Calculated properties

Experimentally, AgGaTe2 (I-42d) has a band gap of 1.31 eV (chalcopyrite, 300 K, direct). Within HSE06@PBE, chalcopyrite silver gallium telluride is found to have a computed energy gap of 1.08 eV. Within HSE06, TiSn₂S₆ [P3̄m1] is found to have a computed energy gap of 1.21 eV.